Within HSE06-D3(BJ)//r2SCAN+rVV10, the etch step (*Ge)2(*SiH)GeF + HF(g) → (*Ge)(*SiH)GeF2 + *GeH (HF breaking the Ge-Ge back bond) on Si0.5Ge0.5(100)-(2×1) slab with every dimer atom bonded to a single H (1.22 nm² cell) (remark: r2SCAN+rVV10 missed its lab check on barriers; one random arrangement of the alloy) is found to have a forward activation barrier starting from the adsorbed reactant of 1.87 eV, a transition-state energy relative to the separated reactants of 1.39 eV and an activation barrier in the reverse direction of 1.23 eV. Within HSE06-D3(BJ)//r2SCAN+rVV10, the etch step HCl(g) → Cl (on 1 Zr) + H (on 1 O) (HCl splitting its H-Cl bond, starting over Zr and O) on fluorinated monoclinic ZrO2(-111), with 18.0 F per nm² (1.33 nm² cell) (remark: not checked against measurements; a higher saddle may lie on the way; the saddle covers only a later part of the step; the surface is metastable, as it has a lower form) is found to have an E(TS) − E(adsorbed reactants) of 0.95 eV, a transition-state energy relative to the separated reactants of 0.56 eV and a largest energy rise from any state to a later one on the reaction profile (overall barrier) of 0.95 eV. Within ωB97M-V//r2SCAN+rVV10, the reaction Ru(PhEt)(Et-chd) → Ru(PhEt)* + Et-chd (Ru(PhEt)(Et-chd) = (1-ethyl-1,4-cyclohexadiene)(ethylbenzene)ruthenium) on methylated amorphous SiO2 (a model of SiOCH), with 2.8 Si-CH3 and 1.4 OH per nm² (1.45 nm² cell) (remark: r2SCAN+rVV10 missed its lab check on barriers; a lower path may exist; from a constrained structure, not a true saddle; one patch of a glass that a learned potential made; the slab may have a lower form) is found to have an ETS − EIS, with the adsorbed state as initial state (IS) of 1.77 eV and a transition-state energy relative to the separated reactants of 0.74 eV. Within HSE06-D3(BJ)//r2SCAN+rVV10 with a ωB97M-V cluster correction, the etch step (*N)2(*NH)SiH + H2O(g) → (*N)2(*NH)Si(OH) + H2(g) (H2O replacing H) on β-Si3N4(0001) with 6.0 NH2 and 6.0 NH per nm² (1.50 nm² cell) (remark: r2SCAN+rVV10 missed its lab check on barriers) is found to have an E(TS) − E(adsorbed reactants) of 2.26 eV, a transition-state energy relative to the separated reactants of 1.69 eV and a ΔE‡_rev (adsorbed products → TS) of 3.06 eV.